Simulation summary

crystal, space group, system, theory, remark, result
Pd2CuIn(11-20), "P3m1, trigonal", d_slab = 8.7 Å, SCAN+rVV10, -, average DOS within approximately ±0.2 eV of the Fermi level 0.419 states/eV per atom
ordered W0.1Mo0.9(101), "P4/mmm, tetragonal", d_slab = 9.2 Å, WC, doubtful, average DOS within approximately ±0.2 eV of the Fermi level 0.801 states/eV per atom
Ga2Sn2Bi(100), "P4/mbm, tetragonal", d_slab = 12.8 Å, MS1, doubtful, average DOS within approximately ±0.2 eV of the Fermi level 0.379 states/eV per atom
La3SnSb2, Immm, "(100) surface, 9.0 Å film", AM05, -, average DOS within approximately ±0.2 eV of the Fermi level 0.410 states/eV per atom
U2Co2Sn(100), "P4/mbm, tetragonal", d_slab = 7.2 Å, PBEsol+SOC, -, average DOS within approximately ±0.2 eV of the Fermi level 2.006 states/eV per atom; highest spin moment of any atom 1.930 μB; largest orbital moment magnitude on any atom 2.148 μB
Sr2P(001), "Fd-3m, cubic", d_slab = 6.2 Å, r²SCAN+D3(BJ), -, average DOS within approximately ±0.2 eV of the Fermi level 0.793 states/eV per atom
Ta3Mo, "Pmma, orthorhombic", -, r²SCAN+SOC, -, average DOS within approximately ±0.2 eV of the Fermi level 0.887 states/eV per atom
Pt3Cu(10-10), "R-3m, rhombohedral", d_slab = 3.9 Å, HSE06, -, average DOS within approximately ±0.2 eV of the Fermi level 0.798 states/eV per atom
BaPd2SnSb, "P21/m, monoclinic", -, HISS, doubtful, average DOS within approximately ±0.2 eV of the Fermi level 0.354 states/eV per atom
La3RhIn3Sn2(10-10), "P-62m, hexagonal", d_slab = 6.6 Å, r²SCAN, -, average DOS within approximately ±0.2 eV of the Fermi level 0.654 states/eV per atom
Pd5Ag2(001), "C2/c, monoclinic", d_slab = 7.1 Å, HSE06, -, average DOS within approximately ±0.2 eV of the Fermi level 0.709 states/eV per atom
Pd2CuSn4(0001), "R-3m, rhombohedral", d_slab = 9.0 Å, r²SCAN, -, average DOS within approximately ±0.2 eV of the Fermi level 0.589 states/eV per atom
Mg2Rh, Cmcm, "(001) surface, 13.4 Å film", r²SCAN, -, average DOS within approximately ±0.2 eV of the Fermi level 0.339 states/eV per atom
half-Heusler ErAuSn, "F-43m, cubic", -, r²SCAN, -, average DOS within approximately ±0.2 eV of the Fermi level 2.490 states/eV per atom; mean Fermi speed 0.376 10⁵ m/s; near-EF spin polarization -95.83 %; highest spin moment of any atom 2.888 μB
Zr5C4N(010), "Immm, orthorhombic", d_slab = 9.3 Å, r²SCAN+D3(BJ)-ATM, -, average DOS within approximately ±0.2 eV of the Fermi level 0.213 states/eV per atom
Ni3AuSn6, R-3m, "(11-20) surface, 8.5 Å film", v2-sregTM, -, average DOS within approximately ±0.2 eV of the Fermi level 0.455 states/eV per atom
Ca3AgIn2(110), "P4/mmm, tetragonal", d_slab = 10.5 Å, r²SCAN, doubtful, average DOS within approximately ±0.2 eV of the Fermi level 0.443 states/eV per atom
Rh2Co3(11-20), "R-3m, rhombohedral", d_slab = 10.3 Å, r²SCAN, -, average DOS within approximately ±0.2 eV of the Fermi level 0.992 states/eV per atom; near-EF spin polarization -51.76 %; highest spin moment of any atom 2.213 μB
AgCuAu2Sn2, "Immm, orthorhombic", -, LDA (VWN), -, average DOS within approximately ±0.2 eV of the Fermi level 0.340 states/eV per atom
RuIr, P-6m2, "(11-20) surface, 4.1 Å film", rev-vdW-DF2, -, average DOS within approximately ±0.2 eV of the Fermi level 1.742 states/eV per atom
NiAs-type NiPo(10-10), -, d_slab = 3.6 Å, r²SCAN, -, average DOS within approximately ±0.2 eV of the Fermi level 0.803 states/eV per atom
Y2IrNi(100), "P21/m, monoclinic", d_slab = 5.2 Å, HSE12+SOC, -, average DOS within approximately ±0.2 eV of the Fermi level 0.418 states/eV per atom
MnAu2Ag(100), "I-4m2, tetragonal", d_slab = 4.0 Å, PBEsol+SOC, doubtful, average DOS within approximately ±0.2 eV of the Fermi level 0.498 states/eV per atom
Ca2Sc2Sb2P, "I4/mmm, tetragonal", -, SG4, -, average DOS within approximately ±0.2 eV of the Fermi level 0.701 states/eV per atom
CaLaCuGa, -, "(110)-oriented film, about 10 Å thick, with magnesium in place of the outermost calcium", HISS, -, average DOS within approximately ±0.2 eV of the Fermi level 0.409 states/eV per atom
ScCuIn, P63/mmc, "(11-20) surface, 6.7 Å film", LDA, doubtful, average DOS within approximately ±0.2 eV of the Fermi level 0.970 states/eV per atom
Nb2PdSi2(100), "P4/mbm, tetragonal", d_slab = 12.8 Å, HSE06, -, average DOS within approximately ±0.2 eV of the Fermi level 0.438 states/eV per atom
Y4SiAs2Se(100), "I-4m2, tetragonal", d_slab = 5.7 Å, SOGGA, -, average DOS within approximately ±0.2 eV of the Fermi level 0.089 states/eV per atom
H2V2O5, "C2/m, monoclinic", -, LDA, -, average DOS within approximately ±0.2 eV of the Fermi level 0.300 states/eV per atom; near-EF spin polarization 97.08 %; highest spin moment of any atom 1.095 μB
Sc4Pd2CuIn(10-10), "R-3m, rhombohedral", d_slab = 6.8 Å, r²SCAN, -, average DOS within approximately ±0.2 eV of the Fermi level 0.699 states/eV per atom
RhPd4Zn5, "P4/mmm, tetragonal", -, HISS, -, average DOS within approximately ±0.2 eV of the Fermi level 0.205 states/eV per atom
MgSc2N(10-10), "P63/mmc, hexagonal", d_slab = 5.5 Å, HSE06, doubtful, average DOS within approximately ±0.2 eV of the Fermi level 0.538 states/eV per atom